DFT results

When As8Te3 (space group R-3m, No. 166) ((0001) biaxial strain, ε = -4.5%) is calculated with r²SCAN+D3(BJ), the DOS near EF (about ±0.4 eV) is 0.263 states/eV per atom, the strain energy is 34.30 meV/atom and the ⟨σ∥⟩ (tension positive) is -4.678 GPa.
We ran DFT (PBEsol) on NiCo6Ge (space group P-6m2, No. 187) and found that its cell volume per atom is 11 Å3/atom.